Computed values

At the r2SCAN+rVV10 level, the reaction O-[C5H13O2Si]* + HfCp(NMe2)3 → O-Hf(C5H5)(NMe2)2* + [C5H13O2Si]NMe2 (HfCp(NMe2)3 = (cyclopentadienyl)tris(dimethylamido)hafnium) at a full inhibitor layer of trimethoxy(propyl)silane (bound by Si(nPr)(OMe)3 + H* → SiC5H13O2* + CH4O; 2.8 per nm²) on amorphous SiO2 with 4.1 OH/nm² (1.45 nm² surface unit cell) (remark: not checked against measurements; from a constrained structure, not a true saddle; one patch of a glass that a learned potential made; the slab has a lower form) shows an E_TS relative to the separated reactants of 3.46 eV and a ΔE‡ (from the adsorbed state) of 4.15 eV.
According to r2SCAN+rVV10, the reaction HfCp(NMe2)3 → Hf(C5H5)(NMe2)2* + NMe2* (HfCp(NMe2)3 = (cyclopentadienyl)tris(dimethylamido)hafnium) at a full inhibitor layer of pivalic acid (bound by tBuCOOH → C5H9O2* + ½ H2; 3.8 per nm²) on bare Ru(0001) (1.57 nm² cell) (remark: not checked against measurements; from a constrained structure, not a true saddle; the inhibitors move aside, over an unknown barrier) has an E_TS relative to the separated reactants of 4.44 eV, a ΔE‡ (from the adsorbed state) of 5.08 eV and a TS energy on the inhibited surface relative to that on the uninhibited surface, each at its best site of 6.92 eV.
According to rev-vdW-DF2 on r2SCAN+rVV10 geometries, the reaction Si-O + NH3 → Si-NH2 + H-O of one molecule with one Si-O bond in methyl-terminated OSG (SiCOH) with Me/Si = 1.0 (Si22C22O33H66 cell) (mean from a sample of 3 typical bonds) (remark: barely checked against measurements; the glass is a bond-switching model; probably about 0.2 eV too low, to judge by coupled cluster on molecules) has a reaction barrier measured from the free molecule and the empty glass of 1.45 eV and a barrier to reaction from the molecule's energetically most favourable state beside the bond of 1.50 eV.
At the optB88-vdW//r2SCAN+rVV10 level, the reaction Hf(NMe2)4 → C8H23HfN4* + H* (by C-H scission; Hf(NMe2)4 = tetrakis(dimethylamido)hafnium) at a full inhibitor layer of butanoic acid (bound by nPrCOOH → C4H7O* + O* + ½ H2; 4.0 per nm²), less one molecule per cell, on bare W(110) surface (1.48 nm² surface unit cell) (remark: not checked against measurements) shows an E_TS relative to the separated reactants of -1.03 eV, a ΔE‡ (from the adsorbed state) of 0.49 eV, a TS energy on the inhibited surface relative to that on the uninhibited surface, each at its best site of 1.90 eV and an adsorbed-product state energy with respect to the isolated reactants of -1.48 eV.
At the rev-vdW-DF2//r2SCAN+rVV10 level, the reaction [C2H3O2]* + MoCl5 → Cl* + [C2H3O2]MoCl4 at a full inhibitor layer of acetic acid (bound by AcOH + NH2* → C2H3O2* + NH3; 4.3 per nm²), less one molecule per cell, on non-crystalline Si3N4 with 4.3 surface NH2 and 4.3 surface NH per square nanometer (1.16 nm² surface unit cell) (remark: not checked against measurements; its edge-sharing tetrahedra may be unusually reactive; one patch of a glass that a learned potential made; the slab has a lower form) shows an E_TS relative to the separated reactants of 0.96 eV, a ΔE‡ (from the adsorbed state) of 2.10 eV and a net reaction energy with reactants and products at infinite separation of -0.12 eV.
According to optB88-vdW//r2SCAN+rVV10, the reaction Mo(CO)6 → Mo(CO)5* + CO* at a full inhibitor layer of pivalic acid (bound by tBuCOOH → C5H9O* + O* + ½ H2; 2.6 per nm²) on bare Mo(110) surface (1.54 nm² surface unit cell) (remark: not checked against measurements) has an E_TS relative to the separated reactants of 2.21 eV, a ΔE‡ (from the adsorbed state) of 2.75 eV, a TS energy on the inhibited surface relative to that on the uninhibited surface, each at its best site of 6.53 eV and an adsorbed-product state energy with respect to the isolated reactants of -0.15 eV.
According to rev-vdW-DF2//r2SCAN+rVV10, the reaction O-H* + Hf(NMe2)4 → O-Hf(NMe2)3* + HNMe2 (Hf(NMe2)4 = tetrakis(dimethylamido)hafnium) at a full inhibitor layer of hexafluoroacetylacetone (enol) (bound by Hhfac + OH* → C5HO2F6* + H2O; 2.5 per nm²) on amorphous HfO2 with 6.7 OH/nm² (1.19 nm² surface unit cell) (remark: not checked against measurements; a surface atom is drawn up, over an unknown barrier; an unconfirmed saddle; one patch of a glass that a learned potential made) has an E_TS relative to the separated reactants of 1.76 eV, a ΔE‡ (from the adsorbed state) of 2.30 eV and a TS energy on the inhibited surface relative to that on the uninhibited surface, each at its best site of 3.43 eV.
At the rev-vdW-DF2//r2SCAN+rVV10 level, the reaction [C2H5O]* + Mo(CO)6 → [C2H5O]Mo(CO)5* + CO at a full inhibitor layer of ethanol (bound by EtOH + OH* → C2H5O* + H2O; 5.4 per nm²), less one molecule per cell, on amorphous Al2O3 with 7.2 OH/nm² (1.11 nm² surface unit cell) (remark: not checked against measurements; one patch of a glass that a learned potential made; the slab has a lower form) shows an E_TS relative to the separated reactants of 1.24 eV, a ΔE‡ (from the adsorbed state) of 1.90 eV, an adsorbed-product state energy with respect to the isolated reactants of 0.62 eV and a net reaction energy with reactants and products at infinite separation of 0.63 eV.
At the HSE06-D3(BJ)//r2SCAN+rVV10 with a CCSD(T) cluster correction level, the etch step (*Si)SiCl3 + Cl(g) → *Si• + SiCl4(g) (Cl• breaking the last Si-Si back bond; once the site has reacted with 2 Cl2; Ge in place of one of the site's Si neighbours) on Si(100)-(2×1), with one Cl on each dimer atom (1.18 nm² cell) (remark: this method missed its lab check on barriers; a lower path may exist; includes the strain of a crowded layer; semilocal DFT tends to lower or remove radicals' barriers; without the halogen atom's spin-orbit coupling) shows a transition state energy with respect to the separated reactants of 0.51 eV.
According to r2SCAN+rVV10, the reaction SiH2I2 → SiHI2* + H* at a full inhibitor layer of butanethiol (bound by BuSH → C4H9S* + ½ H2; 6.1 per nm²) on bare Cu(111) (1.48 nm² cell) (remark: not checked against measurements; a higher saddle may lie on the way; an unconfirmed saddle; other bonds change too; the inhibitors move aside, over an unknown barrier) has an E_TS relative to the separated reactants of 2.05 eV, a ΔE‡ (from the adsorbed state) of 2.34 eV and a TS energy on the inhibited surface relative to that on the uninhibited surface, each at its best site of 3.30 eV.
At the r2SCAN+rVV10 level, the reaction Ru(EtCp)2 → C14H17Ru* + H* (by C-H scission, on the surface's metal atoms; Ru(EtCp)2 = bis(ethylcyclopentadienyl)ruthenium) at a full inhibitor layer of 3-hexyne (bound by hexyne → C6H9* + ½ H2; 2.8 per nm²), less one molecule per cell, on bare (100) face of TiN (1.78 nm² surface unit cell) (remark: not checked against measurements; its electronic state is in doubt) shows an E_TS relative to the separated reactants of 0.81 eV, a ΔE‡ (from the adsorbed state) of 1.86 eV and a TS energy on the inhibited surface relative to that on the uninhibited surface, each at its best site of 0.48 eV.
According to PBE0-D3(BJ) on r2SCAN+rVV10 geometries, the reaction Si-N + H2 → Si-H + H-N of one molecule with one Si-N bond in hydrogenated silicon nitride glass (SiN:H, H atomic fraction 20%) represented by Si44N62H26 (attack at Si 4-fold coordinated by N, leaving N 3-fold coordinated by Si at 124° and 124° to the reacting bond, one 1.78 Å bond chosen for low product energy) (remark: barely checked against measurements; the glass is a bond-switching model; other bonds change too; probably about 0.2 eV too low, to judge by coupled cluster on molecules) has a reaction barrier measured from the free molecule and the empty glass of 1.14 eV and a barrier to reaction from the molecule's energetically most favourable state beside the bond of 1.16 eV.
According to r2SCAN+rVV10, the reaction Hf(NMe2)4 → Hf(NMe2)3* + NMe2* (Hf(NMe2)4 = tetrakis(dimethylamido)hafnium) at a full inhibitor layer of 3-hexyne (bound by hexyne → C6H9* + ½ H2; 3.0 per nm²), less one molecule per cell, on bare Pt(111) surface (1.67 nm² surface unit cell) (remark: not checked against measurements; an unconfirmed saddle) has an E_TS relative to the separated reactants of 0.52 eV, a ΔE‡ (from the adsorbed state) of 1.66 eV and a TS energy on the inhibited surface relative to that on the uninhibited surface, each at its best site of 3.90 eV.
At the r2SCAN on r2SCAN+rVV10 geometries level, the reaction Si-CH3 + H2S → Si-SH + CH4 of one molecule with one Si-CH3 bond in hydrogenated amorphous silicon carbonitride (SiCN:H) with 39% H (modelled as Si36N22C28H54) (at one 1.87 Å bond picked for a low transition state, with the attacked Si bonded to 1 N and 3 C, and the leaving C to 3 H and 1 Si at angles of 111°, 111° and 112° to the bond) (remark: barely checked against measurements; the glass is a bond-switching model; probably about 0.2 eV too low, to judge by coupled cluster on molecules; the highest of 2 saddles; a higher saddle may lie on the way) shows a reaction barrier measured from the free molecule and the empty glass of 1.63 eV and a barrier to reaction from the molecule's energetically most favourable state beside the bond of 1.61 eV.
At the r2SCAN+rVV10 level, the reaction Ru(EtCp)(NC4H4) → Ru(EtCp)* + NC4H4* (Ru(EtCp)(NC4H4) = (ethylcyclopentadienyl)(pyrrolyl)ruthenium) on clean C54-TiSi2(001) (1.57 nm² surface unit cell) (remark: this method missed its lab check on barriers; a higher saddle may lie on the way; the slab has a lower form) shows an E_TS relative to the separated reactants of -3.83 eV.